Calculated properties

| Compound | Symmetry | Case | Theory | Result |
|---|---|---|---|---|
| (010) Co1 Hf1 Si2 Zr1 surface | C2/m | 3.8 Å film | r2SCAN | D(E) averaged from about 0.2 eV below to about 0.2 eV above EF 0.957 states/eV per atom |
| Sc1 Si1 Te3 | P-31m | 2D slab, 1 layer | N12 | IP 5.05 eV |
| ordered Cd0.25Hg0.75O | Pm | - | rev-vdW-DF2 | electron band mass 1.07 mₑ |
| Sc2SbSe | Pnma | (001) surface, 20.2 Å film | LDA | D(E) averaged from about 0.2 eV below to about 0.2 eV above EF 0.749 states/eV per atom |